DFT-r2SCAN gives P on W's site in amorphous WSi2 (mean over sites) (remark: not checked against measurements; a learned potential made the glass; sites were chosen for an easy hop of the host's atom) an activation barrier for a jump into an adjacent vacant W site of 0.98 eV.